Simulation summary

## ScTiN(100) surface [Pnma, orthorhombic], t_film = 5.3 Å
PBEsol results
remark: doubtful: the cells may differ in a second way, such as a distortion that only some of them made, so their differences needn't come from the stated change
average DOS within approximately ±0.2 eV of the Fermi level: 0.929 states/eV per atom